First-principles data

1. K2RuBr6 (Fm-3m), S substituting for Br, 1 in 24: DFT-HSE06 net μ_spin per cell 7 μB, highest spin moment of any atom 1.645 μB
2. B-vanadia, selenium substitutional on vanadium (Se_V), 1 in every 8 substituted: r2SCAN+rVV10 net μ_spin per cell 1 μB, highest spin moment of any atom 0.120 μB
3. triclinic bismuth orthotantalate, cobalt substitutional on tantalum (CoTa) (site 1 of 2), 1 in every 4 substituted: r2SCAN+rVV10 net μ_spin per cell 2 μB, highest spin moment of any atom 0.969 μB
4. PuBi (Fm-3m), W substituting for Pu, 1 in 16: DFT-PBEsol (remark: doubtful) net μ_spin per cell 78.34 μB
5. Ba2V3O9 (No. 4), strontium substitutional on barium (Sr_Ba) (10-fold site), 1 in every 4 substituted: r2SCAN+rVV10 net μ_spin per cell 2 μB, highest spin moment of any atom 0.766 μB
6. stannite-type Cu2ZnGeTe4, cobalt substitutional on zinc (CoZn), 1 in every 4 substituted: N12-SX net μ_spin per cell 3 μB, highest spin moment of any atom 2.167 μB
7. 6H-zinc(II) sulfide, antimony substitutional on sulfur (SbS) (site 1 of 3), 1 in every 24 substituted: r2SCAN+D3(BJ)-ATM (remark: doubtful: the moment doesn't fit the electron count, so bands are partly filled on this k-mesh) net μ_spin per cell 0.778 μB, highest spin moment of any atom 0.207 μB
8. Y2C3N6 (C2/m), As substituting for C (site 2 of 2), 1 in 9: BLYP net μ_spin per cell 1 μB, highest spin moment of any atom 0.337 μB
9. plumboselite (Pb3SeO5) (Cmc21), Sb substituting for Se, 1 in 4: r2SCAN+rVV10 net μ_spin per cell 1 μB, highest spin moment of any atom 0.195 μB
10. Ba5Bi2O2 (P4/mmm), neutral Bi vacancy (12-fold site), 36-atom cell: DFT-PBEsol (remark: doubtful) net μ_spin per cell 0.499 μB, highest spin moment of any atom 0.007 μB
11. sodium hexafluorostannate(IV) (No. 162), oxygen substitutional on fluorine (OF), 1 in every 36 substituted: DFT (LDA) net μ_spin per cell 1 μB, highest spin moment of any atom 0.944 μB
12. Na2NiO2 (Immm), Al substituting for Ni, under -0.5% of biaxial strain in the (100) plane (on the ordered crystal's own axes), 14.3% Al: DFT-PBEsol net μ_spin per cell 1 μB, highest spin moment of any atom 0.316 μB
13. iron trichloride (No. 1), selenium substitutional on chlorine (SeCl) (site 3 of 6), 1 in every 24 substituted: DFT (LDA) net μ_spin per cell 1 μB, highest spin moment of any atom 3.736 μB
14. Rb2NaIrCl6 (I4/m), neutral Cl vacancy (6-fold site), 30-atom cell: DFT-PBEsol net μ_spin per cell 1.001 μB, highest spin moment of any atom 0.607 μB
15. CaB2N4H16 (No. 12), cadmium substitutional on boron (CdB), 1 in every 6 substituted: DFT (LDA) net μ_spin per cell 1 μB, highest spin moment of any atom 0.159 μB
16. In2Al9GeAs2Sb10 (No. 156), middle pair: PBEsol+D3 (remark: doubtful: the moment doesn't fit the electron count, so bands are partly filled on this k-mesh) net μ_spin per cell 1.306 μB, highest spin moment of any atom 0.119 μB
17. Bi3Te2S (P-3m1), Ti substituting for Bi (next to 3 Bi), 1 in 18: r2SCAN+D3(BJ) (remark: doubtful) net μ_spin per cell 0.335 μB, highest spin moment of any atom 0.039 μB
18. magnesium metasilicate ilmenite, antimony substitutional on magnesium (SbMg), 1 in every 14 substituted: DFT-r2SCAN (remark: doubtful: the cell isn't fully relaxed) net μ_spin per cell 1 μB, highest spin moment of any atom 0.215 μB
19. ScCu4In3O8 (No. 10), neutral copper vacancy (VCu) (site 2 of 2), cell size N_atoms = 32: r2SCAN+D3(BJ)-ATM (remark: doubtful) net μ_spin per cell 0.061 μB, highest spin moment of any atom 0.146 μB
20. zinc-blende beryllium monosulfide (No. 216), bismuth substitutional on sulfur (BiS), 1 in every 27 substituted: PBEsol+SOC (remark: doubtful) net μ_spin per cell 0.073 μB, highest spin moment of any atom 0.021 μB
21. copper(I) tetracyanoborate (No. 215), aluminum substitutional on nitrogen (AlN), 1 in every 16 substituted: vdW-DF-C09 net μ_spin per cell 2 μB, highest spin moment of any atom 1.549 μB
22. germanium disulphide (No. 43), indium substitutional on germanium (InGe) (site 1 of 2), 1 in every 12 substituted: N12 net μ_spin per cell 0.999 μB, highest spin moment of any atom 0.087 μB
23. 1:2 ordered perovskite barium calcium tantalate, tungsten substitutional on tantalum (WTa), 1 in every 6 substituted: DFT-PBEsol net μ_spin per cell 1 μB, highest spin moment of any atom 0.305 μB
24. CsTaP2O8 (No. 12), neutral interstitial phosphorus (P_i), cell size N_atoms = 48: r2SCAN+D3(BJ)-ATM net μ_spin per cell 1 μB, highest spin moment of any atom 0.212 μB
25. Cs3FeBr5 (No. 140), gallium substitutional on iron (GaFe), 1 in every 4 substituted: SOGGA net μ_spin per cell 11 μB, highest spin moment of any atom 3.234 μB
26. Ge2SSe3 (No. 8), arsenic substitutional on selenium (AsSe) (site 3 of 3), 16.7% As-doped: r2SCAN+D3(BJ) net μ_spin per cell 1 μB, highest spin moment of any atom 0.445 μB
27. Mg4STe3 (No. 31), gold substitutional on magnesium (AuMg) (site 3 of 3), 1 in every 16 substituted: DFT (LDA) net μ_spin per cell 0.999 μB, highest spin moment of any atom 0.187 μB
28. HfVO4 (No. 12), aluminum substitutional on vanadium (Al_V), 1 in every 6 substituted: r2SCAN+D3(BJ) net μ_spin per cell 4 μB, highest spin moment of any atom 0.785 μB
29. HfFe2Ge (No. 225), neutral hafnium vacancy (VHf), cell size N_atoms = 32: r2SCAN+rVV10 (remark: doubtful: the moment doesn't fit the electron count, so bands are partly filled on this k-mesh) net μ_spin per cell 26.81 μB, highest spin moment of any atom 2.595 μB
30. niobium oxide tribromide (No. 113), neutral niobium vacancy (VNb), cell size N_atoms = 40: vdW-DF-C09 net μ_spin per cell 1 μB, highest spin moment of any atom 0.452 μB
31. K2TlSbCl6 (No. 146), neutral chlorine vacancy (VCl) (site 1 of 2), cell size N_atoms = 30: DFT-r2SCAN net μ_spin per cell 1 μB, highest spin moment of any atom 0.390 μB
32. MgZrTiO5 (No. 8), neutral titanium vacancy (VTi) (site 2 of 2), cell size N_atoms = 48: r2SCAN+D3(BJ) net μ_spin per cell 2 μB, highest spin moment of any atom 0.617 μB